First-principles data

Zn3ScAlO6 in No. 160 was studied in DFT-r2SCAN, where its mean Bader basin volume (Zn) equals 10.2 Å³, its mean Bader basin volume (Sc) equals 8.4 Å³, its mean Bader basin volume (Al) equals 3.5 Å³ and its mean Bader basin volume (O) equals 13.4 Å³.

V2Pd5Au in No. 55 was studied in DFT-r2SCAN, where its mean Bader basin volume (V) equals 10.3 Å³, its mean Bader basin volume (Pd) equals 16.2 Å³ and its mean Bader basin volume (Au) equals 18.5 Å³.

C4H12Cl4FeN in No. 28 was studied in r2SCAN+rVV10, where its mean Bader basin volume (N) equals 7.3 Å³, its mean Bader basin volume (H) equals 6.4 Å³, its mean Bader basin volume (Fe) equals 11.1 Å³, its mean Bader basin volume (C) equals 9.4 Å³ and its mean Bader basin volume (Cl) equals 33.7 Å³.

La3AlVSe7 in No. 173 was studied in r2SCAN+rVV10, where its mean Bader basin volume (La) equals 21.6 Å³, its mean Bader basin volume (Al) equals 5.8 Å³, its mean Bader basin volume (V) equals 11.8 Å³ and its mean Bader basin volume (Se) equals 31.9 Å³.

SrPtSb2 in P21/m was studied in r2SCAN+rVV10, where its mean Bader basin volume (Sr) equals 20.3 Å³, its mean Bader basin volume (Pt) equals 26.2 Å³ and its mean Bader basin volume (Sb) equals 29.8 Å³.

Within DFT-r2SCAN, Mn3RuRh12 in No. 123 is found to have a mean Bader basin volume (Mn) of 9.9 Å³, a mean Bader basin volume (Ru) of 13.3 Å³ and a mean Bader basin volume (Rh) of 14.7 Å³.

SmRh6Ge4 in No. 187 was studied in DFT-r2SCAN, where its mean Bader basin volume (Sm) equals 17.4 Å³, its mean Bader basin volume (Rh) equals 16.6 Å³ and its mean Bader basin volume (Ge) equals 13.3 Å³.

Within r2SCAN+rVV10, Cs2KInBi2 in No. 72 is found to have a mean Bader basin volume (Cs) of 45.5 Å³, a mean Bader basin volume (K) of 23.3 Å³, a mean Bader basin volume (In) of 27.9 Å³ and a mean Bader basin volume (Bi) of 59.6 Å³.

YTiIr in P4/nmm was studied in DFT-r2SCAN, where its mean Bader basin volume (Y) equals 17.2 Å³, its mean Bader basin volume (Ti) equals 10.7 Å³ and its mean Bader basin volume (Ir) equals 34.8 Å³.

Gd(OH)2I in No. 11 was studied in r2SCAN+rVV10, where its mean Bader basin volume (Gd) equals 15.2 Å³, its mean Bader basin volume (O) equals 13.8 Å³, its mean Bader basin volume (H) equals 2.4 Å³ and its mean Bader basin volume (I) equals 38.3 Å³.

C13H9BF2N2O in Cc was studied in r2SCAN+rVV10, where its mean Bader basin volume (C) equals 10.5 Å³, its mean Bader basin volume (H) equals 6.0 Å³, its mean Bader basin volume (B) equals 1.2 Å³, its mean Bader basin volume (O) equals 15.6 Å³, its mean Bader basin volume (N) equals 11.7 Å³ and its mean Bader basin volume (F) equals 16.5 Å³.

Within DFT-r2SCAN, Tl2SnO3 in No. 62 is found to have a mean Bader basin volume (Tl) of 26.7 Å³, a mean Bader basin volume (Sn) of 10.6 Å³ and a mean Bader basin volume (O) of 13.7 Å³.

Within DFT-r2SCAN, Hf4ZrCu in No. 123 is found to have a mean Bader basin volume (Hf) of 20.4 Å³, a mean Bader basin volume (Zr) of 22.4 Å³ and a mean Bader basin volume (Cu) of 18.9 Å³.

Within DFT-r2SCAN, GdPaRu2 in No. 123 is found to have a mean Bader basin volume (Gd) of 18.0 Å³, a mean Bader basin volume (Pa) of 18.9 Å³ and a mean Bader basin volume (Ru) of 22.3 Å³.

Within DFT-r2SCAN, ScMgPd4Sn2 in No. 166 is found to have a mean Bader basin volume (Sc) of 10.3 Å³, a mean Bader basin volume (Mg) of 5.6 Å³, a mean Bader basin volume (Pd) of 20.6 Å³ and a mean Bader basin volume (Sn) of 19.2 Å³.

Within r2SCAN+rVV10, C20H15BrO3S in No. 4 is found to have a mean Bader basin volume (C) of 10.0 Å³, a mean Bader basin volume (H) of 6.4 Å³, a mean Bader basin volume (O) of 15.7 Å³, a mean Bader basin volume (S) of 27.9 Å³ and a mean Bader basin volume (Br) of 36.2 Å³.

CoPt12Sn3 in No. 123 was studied in DFT-r2SCAN, where its mean Bader basin volume (Co) equals 9.9 Å³, its mean Bader basin volume (Pt) equals 17.0 Å³ and its mean Bader basin volume (Sn) equals 13.5 Å³.

Within r2SCAN+rVV10, ScHfTe4 in P2/m is found to have a mean Bader basin volume (Sc) of 11.5 Å³, a mean Bader basin volume (Hf) of 14.8 Å³ and a mean Bader basin volume (Te) of 39.0 Å³.

Within DFT-r2SCAN, ZnS2O7 in No. 2 is found to have a mean Bader basin volume (Zn) of 8.5 Å³, a mean Bader basin volume (S) of 3.7 Å³ and a mean Bader basin volume (O) of 15.4 Å³.

Within DFT-r2SCAN, Sr2CaPd7B2 in No. 166 is found to have a mean Bader basin volume (Sr) of 18.4 Å³, a mean Bader basin volume (Ca) of 12.9 Å³, a mean Bader basin volume (Pd) of 20.4 Å³ and a mean Bader basin volume (B) of 7.5 Å³.

Within r2SCAN+rVV10, La3SnSb2 in Immm is found to have a mean Bader basin volume (La) of 25.1 Å³, a mean Bader basin volume (Sn) of 45.0 Å³ and a mean Bader basin volume (Sb) of 44.5 Å³.

LaAu3In7 in No. 167 was studied in DFT-r2SCAN, where its mean Bader basin volume (La) equals 24.3 Å³, its mean Bader basin volume (Au) equals 26.3 Å³ and its mean Bader basin volume (In) equals 22.0 Å³.

Within DFT-r2SCAN, ordered Ba0.125Sr0.5Ca0.375 in No. 129 is found to have a mean Bader basin volume (Ba) of 48.6 Å³, a mean Bader basin volume (Sr) of 45.7 Å³ and a mean Bader basin volume (Ca) of 62.1 Å³.

La2Mn2Si2C in No. 12 was studied in DFT-r2SCAN, where its mean Bader basin volume (La) equals 21.8 Å³, its mean Bader basin volume (Mn) equals 13.5 Å³, its mean Bader basin volume (Si) equals 23.9 Å³ and its mean Bader basin volume (C) equals 14.7 Å³.